DFT results

When the band of the free N-H stretch of hydrogen-bonded NH2 bonded to Hf and Si (the lower in wavenumber of 2 such; one mode per cell) at the reacting site before the step N-H* + N-Hf(NH2)3* → (N)2Hf(NH2)2* + NH3 (earlier: HfCl4 binds at N-H and loses Cl as HCl, then NH3 replaces the grafted group's Cl with NH2, releasing HCl (three times)) on β-Si3N4(0001) with NH2 and NH coverages of 6.0 and 6.0 nm⁻² (cell area 1.5 nm²) is calculated with rev-vdW-DF2 (remark: not checked against measurements), the infrared intensity per cell for polarization perpendicular to the surface is 2.5 km/mol.
We ran rev-vdW-DF2 on the band of the bend of CH bonded to two C and Si (mixed with the bend of CH bonded to two C; C-C stretch of CH bonded to two C; the 3rd highest in wavenumber of 3 such; one mode per cell) at the reacting site after the step Si-H* + CoCp2 → Si-C5H5* + CoH(C5H5) on Si(100)-(2×1), with one H on each dimer atom (1.2 nm² cell) (remark: not checked against measurements; the product may have lower forms) and found that its infrared intensity per cell for polarization perpendicular to the surface is 8.5 km/mol.
When the band of the S-H stretch of SH bonded to Mo (one mode per cell) at the reacting site after the step O-MoCl4* + H2S → O-MoCl3(SH)* + HCl (earlier: MoCl5 binds at O-H and loses Cl as HCl) on low-cristobalite SiO2(101) (single-silanol coverage: 4.9 nm⁻²) (cell area 1.6 nm²) is calculated with DFT (PBEsol) (remark: not checked against measurements; the product may have lower forms), the infrared intensity per cell for polarization perpendicular to the surface is 0.0 km/mol.
When the band of the Al-O stretch of O bonded to Al and two Hf (mixed with the skeletal bend at Hf bonded to C and six O; one mode per cell) at the reacting site after the step O-H* + AlMe3 → O-AlMe2* + CH4 on hydroxylated monoclinic HfO2(-111), with 2.3 terminal OH and 2.3 bridging OH per nm² (1.3 nm² cell) is calculated with r2SCAN+rVV10 (remark: not checked against measurements; the product may have lower forms), the infrared intensity per cell for polarization perpendicular to the surface is 110 km/mol.